Task: estimate the DFT-PBEsol result for GaIn₂As₃ [Cmcm, #63] (at 3 GPa).
Answer: longest In bond length in the first coordination shell 2.775 Å and relative volume change -5.770 %

Q: What does DFT-PBEsol give for LaZn [Pm3̄m, #221]?
A: The compression modulus is 53 GPa.

Q: What does PET-OMAD-S (machine-learned potential) give for YScInN₃ [P3̄m1, #164] (P-3m1 order with 33% unlike pairs)?
A: The V/N is 12.6 A^3/atom.

Task: estimate the MACE-MPA-0 (machine-learned potential) result for MnP-type iron monoarsenide [Pnma, #62] (-1.2% biaxial strain in the (010) plane).
Answer: elastic strain energy 1.990 meV/atom and average of the two in-plane principal stresses (tension taken as positive) -2.051 GPa

Task: estimate the DFT-PBEsol result for In3AlGa2P6 [P31m] (+2% biaxial strain in the (0001) plane) (remark: doubtful).
Answer: average high-frequency dielectric constant 10.49 and orientationally averaged refractive index in the long-wavelength limit 3.240

Task: estimate the DFT-PBE result for a sheet of NiSb2Te4.
Answer: lattice parameter along the a axis 4.118 Å, mean nearest-neighbor separation 2.864 Å, vertical height h between the lowest and highest atoms 10.52 Å, smallest first-neighbour distance of antimony 2.976 Å and longest Sb bond length in the first coordination shell 3.211 Å

Q: What does PBE+D3(BJ) give for Mo₃ReS₈ [Pmm2, #25] (-0.5% uniaxial strain along [100])?
A: The lattice parameter along the a axis is 3.117 Å, the cell parameter along the b axis is 12.05 Å, the lattice parameter c is 5.455 Å, the D_calc is 5.920 g cm⁻³, the mean nearest-neighbor separation is 2.390 Å and the smallest first-neighbour distance of molybdenum is 2.395 Å.

Q: What does WC give for Sr₂ZrRuO₆ [Amm2, #38] (at 2 GPa) (remark: doubtful)?
A: The density of states N(E) averaged over approximately EF ± 0.2 eV is 0.367 states/eV per atom and the largest local magnetic moment (spin contribution) is 0.707 Bohr magnetons.

Task: estimate the DFT-PBE result for an atomically thin sheet of TaWTe₄.
Answer: density of states N(E) averaged over approximately EF ± 0.2 eV 0.659 states/eV per atom

Task: estimate the DFT (LDA) result for CoNiCu₂ [Cmmm, #65].
Answer: calculated band-gap energy 0.00 eV

Q: What does DFT-PBEsol give for ordered Ga₀.₅Al₀.₅P [P3m1, #156]?
A: The θD from elastic constants is 465.9 K.

Task: estimate the DFT-PBEsol result for InAlN2 [P3m1] (+2.25% uniaxial strain along [1-100]).
Answer: lowest Γ-point phonon frequency excluding acoustic modes (imaginary reported as negative) 142.6 1/cm

Q: What does DFT-HSE06 give for ordered Hg₀.₅Cd₀.₅S₀.₅Te₀.₅ [P4̄m2, #115]?
A: The calculated band-gap energy is 0.50 eV.

Q: What does DFT-PBEsol give for Ag₂Ge₂O₃ [R3̄m, #166] (at 4.5 GPa)?
A: The lowest Γ-point phonon frequency excluding acoustic modes (imaginary reported as negative) is -127.5 1/cm.

In the lab, unstrained PbTe (rocksalt, Fm-3m) shows a smallest direct gap of 0.32 eV (300 K).
Q: What does GW (G0W0 from PBE) give for B1 lead monotelluride (+1.2% uniaxial strain along [001])?
A: The calculated minimum direct band gap is 1.071 eV.

Q: What does revPBE give for MnNiAl [P6₃/mmc, #194] (+2% uniaxial strain along [1-100], other dimensions held)?
A: The density of states N(E) averaged over approximately EF ± 0.2 eV is 0.651 states/eV per atom, the DOS spin polarization near EF is -41.41 % and the largest local magnetic moment (spin contribution) is 3.050 Bohr magnetons.

In the lab, PbS (Fm-3m) shows an electron mass of 0.16 m_e (300 K, n-type, 1-17e17 cm-3, apparent Faraday mass assuming spherical energy surfaces, Faraday rotation).
Task: estimate the DFT-r2SCAN result for B1 lead monosulfide (+0.8% uniaxial strain along [001]).
Answer: electron effective mass m* 0.17 m₀

Task: estimate the PET-MAD-S 1.6 (machine-learned potential) result for Hf3NbN4 [C2/c].
Answer: G_VRH 128.7 GPa, Hill-averaged Young's modulus 325.6 GPa, maximum zone-centre phonon frequency ω_max of the modelled cell 561.2 1/cm, configurational energy relative to the ordered C2/m structure containing 42% unlike pairs -3.629 meV/atom, ν_VRH 0.265 and longitudinal sound speed in the polycrystalline material 5.705 km/s

Task: estimate the rev-vdW-DF2 result for rhenium ditelluride [Pa3̄, #205] (remark: doubtful).
Answer: density of states N(E) averaged over approximately EF ± 0.4 eV 1.024 states/eV per atom and energy difference ΔE with respect to the trigonal prismatic 2H phase 35.12 meV/atom

Task: estimate the DFT-PBE result for Hg2SnSe2Te [P3m1] (at 1.5 GPa).
Answer: lattice parameter along the a axis 4.206 Å, lattice parameter c 10.22 Å, D_calc 8.540 g cm⁻³, mean nearest-neighbor separation 2.928 Å and avg. NN distance at the Hg site (6 neighbors) 2.957 Å

Q: What does DFT-PBEsol give for MnFe₃Pt₂Co₂ [Pmmm, #47] (remark: doubtful)?
A: The net magnetic moment μ is 1.91 μB/atom.

Q: What does MACE-MPA-0 (machine-learned potential) give for ordered La₄N₂Te₁.₅Se₁.₅ [Pm, #6]?
A: The G_VRH is 24.13 GPa and the Hill-averaged Young's modulus is 62.95 GPa.

Q: What does DFT-PBE give for Ga₃PO₇ [R3m, #160]?
A: The electron effective mass m* is 0.33 m₀.

Task: estimate the DFT-PBE result for PbCaFeTaO₆ [F4̄3m, #216] (at 9 GPa) (remark: doubtful).
Answer: lattice parameter along the a axis 7.703 Å, D_calc 8.428 g cm⁻³, mean nearest-neighbor separation 2.060 Å, smallest first-neighbour distance of oxygen 1.883 Å, longest O bond length in the first coordination shell 1.969 Å and relative volume change -4.395 %

Task: estimate the DFT-PBE result for ordered In₀.₅Ga₀.₂₅Al₀.₂₅N [Cm, #8] (-1% uniaxial strain along [100]).
Answer: longest Ga bond length in the first coordination shell 2.027 Å and average lateral strain 0.270 %

Task: estimate the SevenNet-l3i5 (machine-learned potential) result for WSiC₂ [Pm, #6].
Answer: G_VRH 54.16 GPa, Hill-averaged Young's modulus 151.8 GPa, ν_VRH 0.402, longitudinal sound speed in the polycrystalline material 6.262 km/s, vt (polycrystal) 2.539 km/s and θD from elastic constants 377.4 K

Task: estimate the HSE06@PBE result for calcium dicarbide [I4/mmm, #139].
Answer: calculated band-gap energy 2.44 eV

Q: What does DFT-PBE give for NiMn₂SnO₆ [R3, #146] (+3% biaxial strain in the (0001) plane)?
A: The V/N is 11.1 A^3/atom.

Q: What does rigid-ion Morse (force field) give for ordered Mg₀.₂₅Zn₀.₇₅O [Pmm2, #25] (-2% biaxial strain in the (001) plane)?
A: The V/N is 11.7 A^3/atom.

Task: estimate the DFT-PBEsol result for MoIrSiGe [Pmm2, #25].
Answer: calculated band-gap energy 0.00 eV

Task: estimate the DFT-PBEsol result for Ba₂CrReO₆ [Fm3̄m, #225] (remark: doubtful).
Answer: net magnetic moment μ 0.10 μB/atom

Q: What does rVV10 give for SnBeS2 [P-6m2]?
A: The electron effective mass m* is 0.99 m₀.